Calculated properties

Within HSE06 on r2SCAN geometries, an O atom (bonded to 2 Ga and 1 Zn; 1.71 Å from the defect) at interstitial H (charge -1; as a hydroxyl; nearest metals Zn at 2.4 Å, Zn at 2.5 Å, Zn at 2.6 Å, Zn at 2.8 Å and Ga at 2.8 Å) in amorphous gallium-zinc oxide (2:1 Ga:Zn) (remark: such values missed their lab check; a learned potential made the glass; metals trap two of the electrons, and in HSE06 such forms are almost never as stable as charge +1; includes a lasting rearrangement of the glass) is found to have a ¹⁷O quadrupole coupling C_Q (eQV_zz/h) of 4.30 MHz. Within HSE06 on r2SCAN geometries, an O atom (bonded to 2 In and 1 Zn; 2.81 Å from the defect) at an O vacancy (charge +2; the missing O was bonded to 3 In and 1 Zn; nearest metals In at 2.4 Å, In at 2.6 Å, Zn at 2.8 Å, In at 3.2 Å and Zn at 3.3 Å) in amorphous InGaZnO4 of low density (5.24 g/cm³) (remark: such values missed their lab check; a learned potential made the glass; includes a lasting rearrangement of the glass) is found to have a ¹⁷O quadrupole coupling C_Q (eQV_zz/h) of 5.29 MHz.